Formula  Space group  Case  Method  Remark  Result
fluorite-type cobalt disilicide  -  +1.2% uniaxial strain along [111]  LDA  without LO-TO splitting  highest zone-center phonon 347 cm-1
lanthanum yttrium oxide (LaYO3)  R-3c, no. 167  -  MS2  -  hole mass (harmonic mean over directions) 0.977 m_e
Ba2TiPbO6  Fm-3m  -  optB88-vdW  doubtful  hole mass (harmonic mean over directions) 1.273 m_e
gallium aluminum tin oxide Ga2Al2SnO8  C2/m, no. 12  +1% uniaxial strain along [001]  mBJ  -  electron effective mass 0.43 m_e
As1 Bi1 Cl1 Cu1  R3m, no. 160  -  PBE+D3(BJ)  -  theoretical smallest direct gap 0.662 eV
molybdenum trioxide (MoO3)  -  ultrathin sheet, -1% biaxial strain in its plane  PBEsol  -  electron affinity 6.93 eV
C1 Ge1 Sn2  P3m1, no. 156  -1% uniaxial strain along [0001]  AM05  -  volume 22.3 Å³/atom
Co3Pt2Ni3  Pm  +4.5% uniaxial strain along [010]  SevenNet-0 (machine-learned potential)  -  energy relative to the unstrained cell 13.33 meV/atom; uniaxial stress, positive in tension 6.712 GPa